DFT results

| crystal | system | method | remark | result |
|---|---|---|---|---|
| CHCCHCCCHCHO adsorbed on Ru(10-11) | - | rev-vdW-DF2 | - | adsorption-induced change in zero-point energy 0.03 eV; net adsorbate charge (Bader partitioning of the electron density) -1.42 e; ΔΦ_ads at an area of 0.93 nm² per adsorbate -0.77 eV; ω_max of the adsorbate (harmonic) 3025 1/cm |
| C2H4 adsorbed on N-terminated ε-TaN(10-11) | - | rev-vdW-DF2 | - | adsorption-induced change in zero-point energy 0.02 eV; net adsorbate charge (Bader partitioning of the electron density) -0.76 e; ΔΦ_ads at an area of 1.12 nm² per adsorbate 0.00 eV; ω_max of the adsorbate (harmonic) 3043 1/cm |
| MoF3 adsorbed on Si-terminated tetragonal MoSi2(112) | - | rev-vdW-DF2 | - | adsorption-induced change in zero-point energy 0.04 eV; net adsorbate charge (Bader partitioning of the electron density) -1.23 e; ΔΦ_ads at an area of 1.24 nm² per adsorbate 0.58 eV; ω_max of the adsorbate (harmonic) 622 1/cm |
| C2H6 adsorbate on the silicon-terminated (111) face of TiSi2 in the C54 structure | - | rev-vdW-DF2 | - | adsorption-induced change in zero-point energy 0.01 eV; net adsorbate charge (Bader partitioning of the electron density) -0.04 e; ΔΦ_ads at an area of 1.36 nm² per adsorbate -0.04 eV; ω_max of the adsorbate (harmonic) 3005 1/cm |
| CH2CHI adsorbate on Cu(111) | - | rev-vdW-DF2 | - | adsorption-induced change in zero-point energy 0.01 eV; net adsorbate charge (Bader partitioning of the electron density) 0.10 e; ΔΦ_ads at an area of 0.9 nm² per adsorbate -0.78 eV; ω_max of the adsorbate (harmonic) 3128 1/cm |
| Al(CH3)2Cl adspecies on the Al termination of Al3Ta(110) | - | rev-vdW-DF2 | - | adsorption-induced change in zero-point energy 0.01 eV; net adsorbate charge (Bader partitioning of the electron density) -0.85 e; ΔΦ_ads at an area of 1.4 nm² per adsorbate 0.08 eV; ω_max of the adsorbate (harmonic) 3001 1/cm |
| SiF2I2 on Si-terminated MnP-type RhSi(011), axes b < a < c | - | rev-vdW-DF2 | - | adsorption-induced change in zero-point energy 0.01 eV; net adsorbate charge (Bader partitioning of the electron density) 0.06 e; ΔΦ_ads at an area of 1.58 nm² per adsorbate -0.16 eV; ω_max of the adsorbate (harmonic) 909 1/cm |
| AlBr adsorbate on W(110) | - | rev-vdW-DF2 | - | adsorption-induced change in zero-point energy 0.04 eV; net adsorbate charge (Bader partitioning of the electron density) 0.53 e; ΔΦ_ads at an area of 1.14 nm² per adsorbate 0.36 eV; ω_max of the adsorbate (harmonic) 471 1/cm |
| CH2CHCHCO adsorbate on Ir(211) | - | rev-vdW-DF2 | - | adsorption-induced change in zero-point energy 0.03 eV; net adsorbate charge (Bader partitioning of the electron density) -0.23 e; ΔΦ_ads at an area of 1.09 nm² per adsorbate -0.15 eV; ω_max of the adsorbate (harmonic) 3039 1/cm |
| Al(C2H5)2(CH3) adsorbed on Al-terminated Al3Ti(110) | - | rev-vdW-DF2 | some starts fell apart, so it may be short-lived | adsorption-induced change in zero-point energy 0.01 eV; net adsorbate charge (Bader partitioning of the electron density) -1.15 e; ΔΦ_ads at an area of 1.4 nm² per adsorbate -0.33 eV; ω_max of the adsorbate (harmonic) 2997 1/cm |
| CH2CHOH adsorbate on Pt(111) | - | rev-vdW-DF2 | - | adsorption-induced change in zero-point energy 0.04 eV; net adsorbate charge (Bader partitioning of the electron density) 0.13 e; ΔΦ_ads at an area of 1.29 nm² per adsorbate -0.50 eV; ω_max of the adsorbate (harmonic) 3587 1/cm |
| Hacac adsorbed on Al/Co-terminated CoAl(110) | Hacac: acetylacetone (enol) | rev-vdW-DF2 | - | adsorption-induced change in zero-point energy -0.01 eV; net adsorbate charge (Bader partitioning of the electron density) -1.43 e; ΔΦ_ads at an area of 0.91 nm² per adsorbate -1.02 eV; ω_max of the adsorbate (harmonic) 3180 1/cm |
| CH4 adspecies on the Si termination of Mo5Si3(110) | - | rev-vdW-DF2 | - | adsorption-induced change in zero-point energy 0.02 eV; net adsorbate charge (Bader partitioning of the electron density) -0.03 e; ΔΦ_ads at an area of 1.01 nm² per adsorbate -0.02 eV; ω_max of the adsorbate (harmonic) 3055 1/cm |
| CH3OH adspecies on the Si termination of TaSi2(10-12) | - | rev-vdW-DF2 | - | adsorption-induced change in zero-point energy 0.05 eV; net adsorbate charge (Bader partitioning of the electron density) -0.04 e; ΔΦ_ads at an area of 1.53 nm² per adsorbate -0.56 eV; ω_max of the adsorbate (harmonic) 3501 1/cm |
| Rh(acac)(cod) adsorbed on Rh(211) | acac: acetylacetonate, cod: 1,5-cyclooctadiene | rev-vdW-DF2 | - | adsorption-induced change in zero-point energy -0.1 eV; net adsorbate charge (Bader partitioning of the electron density) -0.26 e; ΔΦ_ads at an area of 1.78 nm² per adsorbate -1.00 eV; ω_max of the adsorbate (harmonic) 3031 1/cm |
| CH3F adsorbate on Mo(110) | - | rev-vdW-DF2 | - | adsorption-induced change in zero-point energy 0.03 eV; net adsorbate charge (Bader partitioning of the electron density) -0.06 e; ΔΦ_ads at an area of 1.12 nm² per adsorbate -0.65 eV; ω_max of the adsorbate (harmonic) 3069 1/cm |
| CF2O adsorbate on Co(0001) | - | rev-vdW-DF2 | - | adsorption-induced change in zero-point energy -0.02 eV; net adsorbate charge (Bader partitioning of the electron density) -0.82 e; ΔΦ_ads at an area of 0.85 nm² per adsorbate 0.50 eV; ω_max of the adsorbate (harmonic) 1022 1/cm |
| CH3CH(CH3)NH2 adsorbed on NiAl(110) exposing both Al and Ni atoms | - | rev-vdW-DF2 | - | adsorption-induced change in zero-point energy 0.06 eV; net adsorbate charge (Bader partitioning of the electron density) -0.09 e; ΔΦ_ads at an area of 0.94 nm² per adsorbate -1.16 eV; ω_max of the adsorbate (harmonic) 3342 1/cm |
| Al(C2H5)Br2 on Al-terminated γ-TiAl(110) | - | rev-vdW-DF2 | - | adsorption-induced change in zero-point energy -0.01 eV; net adsorbate charge (Bader partitioning of the electron density) -1.08 e; ΔΦ_ads at an area of 1.37 nm² per adsorbate 0.38 eV; ω_max of the adsorbate (harmonic) 2963 1/cm |
| SiH3CH2CHCH2 adspecies on the Si termination of NiSi2(111) | - | rev-vdW-DF2 | - | adsorption-induced change in zero-point energy 0.04 eV; net adsorbate charge (Bader partitioning of the electron density) -1.10 e; ΔΦ_ads at an area of 1.15 nm² per adsorbate -0.11 eV; ω_max of the adsorbate (harmonic) 2958 1/cm |
| CH3CHCHC(CH3)O adsorbed on Al3Sc(111) exposing both Al and Sc atoms | - | rev-vdW-DF2 | - | adsorption-induced change in zero-point energy 0.01 eV; net adsorbate charge (Bader partitioning of the electron density) -1.59 e; ΔΦ_ads at an area of 1.16 nm² per adsorbate -0.68 eV; ω_max of the adsorbate (harmonic) 3056 1/cm |
| CH3CH2I adsorbed on Ni(111) | - | rev-vdW-DF2 | - | adsorption-induced change in zero-point energy -0.01 eV; net adsorbate charge (Bader partitioning of the electron density) 0.14 e; ΔΦ_ads at an area of 0.85 nm² per adsorbate -1.23 eV; ω_max of the adsorbate (harmonic) 3046 1/cm |
| SiH3CH3 adsorbed on Ni/Si-terminated NiSi(010) (axes b < a < c) | - | rev-vdW-DF2 | - | adsorption-induced change in zero-point energy 0 eV; net adsorbate charge (Bader partitioning of the electron density) -0.02 e; ΔΦ_ads at an area of 1.16 nm² per adsorbate -0.33 eV; ω_max of the adsorbate (harmonic) 3020 1/cm |
| NH3 adsorbed on Si-terminated CoSi2(111) | - | rev-vdW-DF2 | - | adsorption-induced change in zero-point energy 0.11 eV; net adsorbate charge (Bader partitioning of the electron density) 0.02 e; ΔΦ_ads at an area of 1.12 nm² per adsorbate -1.06 eV; ω_max of the adsorbate (harmonic) 3398 1/cm |